At the r²SCAN level, an O atom (bonded to 3 In; to 3 In and 1 Zn without the defect; 3.64 Å from the defect) at an O vacancy (charge +2; the missing O was bonded to 2 In and 1 Zn; nearest metals In at 2.0 Å, In at 2.1 Å, Zn at 2.8 Å, Zn at 3.5 Å and Ga at 3.6 Å) in amorphous InGaZnO4 (remark: such values missed their lab check; a learned potential made the glass; includes a lasting rearrangement of the glass) shows a ¹⁷O quadrupole coupling C_Q (eQV_zz/h) of 2.25 MHz and an EFG asymmetry parameter η of 0.33.